Simulation summary

Within r²SCAN+rVV10, a single Co adatom on bare α-quartz SiO2(0001), closed by siloxane bridges (remark: this method missed its lab check on barriers; a lower route may have been missed) is found to have an adatom migration barrier for hopping in the most favourable direction of 0.134 eV.
the splitting of SiH3SiHSiH3* into SiH3SiH* and SiH3* on the CoSi2(111) surface with silicon as the outermost layer was studied in harmonic transition-state theory on RPBE//rev-vdW-DF2 (remark: the saddle has no imaginary mode on a rigid slab), where its log10 kb (s⁻¹ per site, unit coverages) at 300 °C equals 7.6.
Within r²SCAN + harmonic transition-state theory, a Si dangling bond (backed by two Si and one Ge, a centre of the Pb family) near the interface of SiO2/Si0.75Ge0.25(001) strained to Si (0.9 Å into the Si0.75Ge0.25 from interface 1, total charge 0, reaction: Si• + HF → Si-F + H) (remark: one path at one site in one model; the released atom ends up bonded, not free; only H's modes are counted, with one too many at the saddle; no tunnelling; not checked against measurements) is found to have a forward H/D kinetic isotope effect at 125 °C of 3.8 and a forward H/D kinetic isotope effect at 400 °C of 2.0.
Within one-shot HSE06 on r²SCAN+rVV10 orbitals and geometries, a vacuum-separated HfO2 (-111) slab containing 6 cation layers and constructed from the monoclinic structure (space group P21/c) (bare, doped with 1 La for Hf and 1 interstitial H per 44 Å² cell, dopants in the outermost cation layer) (remark: the same calculation in r2SCAN+rVV10 missed its lab check) is found to have a segregation energy E_seg relative to the centre of the film (negative if favourable) of -2.975 eV per La.
Within PBEsol on HSE06 geometries, a nearest-neighbor Al_Ga–O_i pair in beta-Ga2O3 (charge -1, spin 1/2, on the Ga site with 6 O at a mean 2.00 Å, about C1 symmetry, nucleus: Ga with 6 O at 1.93 to 2.19 Å, 2.49 Å from the atom with the most spin) (remark: this charge is never the stable one; the isotropic part lacks core polarization) is found to have an isotropic hf interaction constant a of ⁶⁹Ga of -27.5 MHz and a dipolar hyperfine coupling T(⁶⁹Ga) (A∥ = A_iso + 2T) of -0.58 MHz.
a single adatom of W on Cu(100) with one quarter of its top-layer sites taken by In was studied in r²SCAN+rVV10 (remark: this method missed its lab check on metal adatoms; the adatom is metastable, as it's lower once it enters or rearranges the surface; functionals disagree on its spin; the added element's arrangement is assumed), where its energy change on adsorbing an isolated atom on the surface (negative if bound) equals -3.258 eV.
Within HSE06 (partly with r²SCAN force constants) + T-matrix and Boltzmann transport, the H_O defect in m-ZrO2 (single-mode relaxation-time approximation at 300 K, 1×10²⁰ defects per cm³ of charge +1 on 3-coordinated O sites, excluding scattering by free carriers) (remark: the same calculation in r2SCAN missed its lab check on dopants that give free carriers; the defect's scattering is probably a little low; the host's anharmonic force constants fit less well than usual) is found to have a cut-off frequency below which phonon modes account for 50% of the lattice heat conduction of 2.8 THz and a cutoff phonon mean free path for 50% accumulation of κ_lat of 31 nm.
Within PBE0-D3(BJ)/SMD//B3LYP-D4, attack by H2O2, with retention of its O–O bond, that ruptures the Ga–O bond of a Ga(OH)2(H2O)-OGa(OH)2(H2O) cluster representing Ga2O3 in aqueous medium (explicit solvation by 3 further H2O, 1 mol dm⁻³ etchant, mechanism in which the metal first coordinates the new ligand) (remark: this method missed its lab check; in ωB97M-V/SMD it lies below a neighboring minimum, so is no barrier from that side; includes the metal's uptake of water; the metal may hold too few waters; forms with a further bridge, which can be much lower, were left out) is found to have a Gibbs free energy of the first transition state (Ga-O bond formation) relative to the separated reactants at 25 °C of 15.4 kJ mol⁻¹ and a Gibbs free energy of TS2 (2 H transfers) relative to the separated reactants at 25 °C of 5.3 kJ mol⁻¹.
a free-standing slab model of the anatase (I41/amd) TiO2 (001) surface containing 6 cation layers (2×2 slab, coverage of 3 NH3 per 57 Å² on each face) was studied in LDA on r²SCAN+rVV10 geometries (remark: not checked against measurements; these methods wrongly put other TiO2 phases below rutile), where its ΔE vs. bulk rutile (P42/mnm) + free NH3 at 0 K equals 53.6 meV per cation and its energy of the parent bulk crystal relative to bulk rutile (P42/mnm) equals -35.8 meV per cation.
Within r²SCAN ΔSCF on r²SCAN+rVV10 geometries, a Zr atom (in C8H25N4Zr; bonded to 4 N, and to 2 O of the surface) of reacted Zr(NMe2)4 (turned into C8H25N4Zr (with H from the slab, on Hf and O)) on amorphous HfO2 with 6.7 OH per nm² (coverage 0.84 per nm²) (remark: not checked against measurements; one small patch, and a learned potential made the glass; other products may be lower; less sure for a transition metal in a compound) is found to have a core-level Zr 3d5/2 binding-energy shift (relative to Zr bonded to 4 N in gaseous Zr(NMe2)4) of 0.62 eV, an initial-state part of the Zr 3d5/2 shift (relative to Zr bonded to 4 N in gaseous Zr(NMe2)4) of 1.50 eV and a final-state (screening) part of the Zr 3d5/2 shift (relative to Zr bonded to 4 N in gaseous Zr(NMe2)4) of -0.88 eV.
Within ωB97M-V/C-PCM//B3LYP-D4, the aqueous cleavage of the Si-O bond of Si(OH)2F-OSi(OH)3 (a cluster model of SiO2) by water (helped by NH3) (3 further explicit waters, etchant at 1 mol/L, associative path) (remark: this method missed its lab check) is found to have a G_rel of the product complex (25 °C, reference: infinitely separated reactants) of 24.9 kJ mol⁻¹.
Within RPBE//rev-vdW-DF2, the elementary step CHC* + * → CH* + C* on Ru(0001) is found to have an energy barrier for the surface reaction from the adsorbed initial state of 1.05 eV.